First-principles data

crystal, case, method, elevation of F relative to its starting height at an elapsed time of 7.6 fs [Å], elevation of F relative to its starting height at an elapsed time of 16.56 fs [Å], elevation of F relative to its starting height at an elapsed time of 25.85 fs [Å], elevation of F relative to its starting height at an elapsed time of 39.94 fs [Å], elevation of F relative to its starting height at an elapsed time of 56.84 fs [Å]
"Mo(110), with half a layer of O in threefold hollows (2×1), then modified (added F: 7.2 per nm²)", "recoil ejection of F from the surface, kick along the outward normal to the F atom, which has 3 F-Mo bonds to the surface and lies 0.02 Å below the highest atom, 1.12 nm² cell at 0 K, one trajectory after a recoil of 5.287 eV", r2SCAN molecular dynamics, 0.54, 1.07, 1.50, 2.03, 2.56